Crystal, Case, Functional, Remark, Result
near-interface Si dangling bond with three O back-bonds at SiO₂/Si-strained Si₀.₅Ge₀.₅(001), 3.2 Å into the amorphous SiO2 from interface 2, HSE, one site in one model; one charge is only metastable; this method missed its lab check, "thermodynamic charge-state transition energy (0/-1) measured from the valence band top of amorphous SiO₂ 5.44 eV; E_C − E_t (0/-1, a-SiO₂) 2.03 eV"
extra O atom at an interstitial site near the SiO₂/Si₃N₄ interface, "1.9 Å into the amorphous SiO2 from interface 1, bonded to 2 Si at charge +2, bonded to 2 Si at charge -2", HSE, one site in one model; includes a wider rearrangement of the stack; the defect moves or rebonds away from this site; not converged with the cell's size; this method missed its lab check, "thermodynamic charge-state transition energy (+1/0) measured from the valence band top of amorphous SiO₂ 3.24 eV; E_C − E_t (+1/0, a-SiO₂) 4.24 eV"